Calculations on a full inhibitor layer of (diethylamino)trimethylsilane (bound by SiMe3(NEt2) + H* → SiC3H9* + C4H11N) on amorphous SiO2 with a methylated surface, used as a model of SiOCH, having 2.8 Si-CH3 and 1.4 OH per square nanometer (0.7 molecules per nm² in a 1.45 nm² surface cell) with r2SCAN+rVV10 (remark: another form might fill its gaps; one patch of a glass that a learned potential made; the slab may have a lower form) yield a highest occupied level of the slab relative to vacuum of -7.04 eV and a slab CBM vs. vacuum of -1.20 eV.
With r2SCAN+rVV10, we obtain for the reaction Si-H* + TaCl5 → Si-TaCl4* + HCl (ligand exchange on a hydrogen-ended surface) on Si(100)-(2×1):H (one H per dimer atom) (1.18 nm² supercell) (remark: its k-points omit Γ, so the gap may be too wide) a pre-reaction HOMO level of the slab relative to E_vac of -5.25 eV, a vacuum-aligned lowest empty level of the slab before the surface reaction of -3.56 eV and an energy of the slab's highest occupied state with respect to vacuum after reaction and desorption of any gaseous byproduct of -5.29 eV.